formula; symmetry; theory; result; lab value
Y3Al4N7; #12; r2SCAN; "calculated density 4.913 g/cm3; mean nearest-neighbor separation 2.058 Å; a 14.83 Å; b-axis lattice constant 3.083 Å; cell length c 7.652 Å; conventional unit cell angle β 114.1 degrees"; -
YAsGa4Al2N8; #119; PBE; "calculated density 4.942 g/cm3; mean nearest-neighbor separation 1.974 Å; a 6.640 Å; cell length c 9.278 Å; avg. NN distance at the As site (4 neighbors) 2.159 Å"; -
HfGe2SiO8; #10; PBEsol; "calculated density 6.817 g/cm3; mean nearest-neighbor separation 1.871 Å; a 4.444 Å; b-axis lattice constant 2.922 Å; cell length c 9.002 Å; conventional unit cell angle β 90.26 degrees"; -
A15 Mo3Ge; #223; LDA; "calculated density 10.27 g/cm3; mean nearest-neighbor separation 2.514 Å; a 4.884 Å; avg. NN distance at the Ge site (12 neighbors) 2.730 Å"; density = 9.7 g/cm³ (cubic), a = 4.933 Å (A15)